First-principles data

| formula | space group | system | method | remark | result |
|---|---|---|---|---|---|
| t-Hf0.5Zr0.5O2 (100) slab in vacuum (P42/nmc, 8 cation layers) | - | indexed with a = 3.6 Å, b = 3.6 Å, c = 5.2 Å, Hf and Zr on alternating planes, each surface with 3 NH in place of O per 37 Å² | LDA on r2SCAN+rVV10 geometries | not checked against measurements; it may have no barrier to the lower form; only metastable | E_surf (mean of both faces, relative to the crystal and free NH3 and H2O at 0 K) 2.8 J m⁻²; relative energy (references: monoclinic P21/c bulk, free NH3 and free H2O, 0 K) 907.5 meV per cation |
| freestanding (100)-oriented monoclinic ZrO2 (P21/c) thin film with a thickness of 6 cation layers | - | each face with 1 extra O in peroxide form per 28 Å² surface cell | r2SCAN on r2SCAN+rVV10 geometries | not checked against measurements | E_surf (mean of both faces, relative to the crystal and free O2 at 0 K) 2.0 J m⁻²; formation energy relative to monoclinic P21/c bulk and gas-phase O2 at 0 K 573.1 meV per cation; reaction energy per O added to the bare film as a peroxide from O2 (negative if favourable) 0.446 eV; magnitude of the vacuum potential step across the slab 0.00 eV |
| freestanding (-111)-oriented monoclinic HfO2 (P21/c) thin film with a thickness of 5 cation layers | - | after adsorption of 1 NH3 per 44 Å² on each of the two surfaces | r2SCAN on r2SCAN+rVV10 geometries | not checked against measurements | E_surf (mean of both faces, relative to the crystal and free NH3 at 0 K) 0.8 J m⁻²; formation energy relative to monoclinic P21/c bulk and gas-phase NH3 at 0 K 219.8 meV per cation; mean NH3 uptake energy per molecule, relative to the adsorbate-free film (negative if downhill) -1.235 eV |
| Mo5Si3 (110) surface | I4/mcm | outer planes as cut: Mo2/Mo2Si2/Mo2/Si at depths of 0.0/1.4/2.7/3.6 Å, axes: 9.7 × 9.7 × 4.9 Å | rev-vdW-DF2 | not checked against measurements | E_surf (at mid-range chemical potentials) 3.3 J m⁻²; E_surf (Si-poor limit) 3.2 J m⁻²; E_surf (Si-rich limit) 3.3 J m⁻² |
| freestanding (001)-oriented rutile GeO2 (P42/mnm) film 9 cation layers thick | - | pristine surface | one-shot HSE06 on r2SCAN+rVV10 orbitals and geometries | not checked against measurements | E_surf (mean of both faces) 2.2 J m⁻²; formation energy from the bulk rutile polymorph (P42/mnm) 592.4 meV per cation |
| unsupported (100) thin film of brookite-phase TiO2 with 6 cation layers | - | 9.2 × 5.4 × 5.1 Å cell setting, +2% equibiaxial strain, adsorbate-free | r2SCAN on r2SCAN+rVV10 geometries | not checked against measurements | E_surf (mean of both faces, relative to the equally strained crystal) 1.0 J m⁻²; magnitude of the vacuum potential step across the slab 0.00 eV |